Computed values

ordered Sn$_{0.25}$Si$_{0.75}$ (space group P$\bar{4}$m2) was studied in GFN1-xTB (tight binding) (remark: doubtful: the cell and its end members may not have kept one structure), where its energy of mixing from Sn and Si in the I41/amd structure equals -30.56 meV/atom.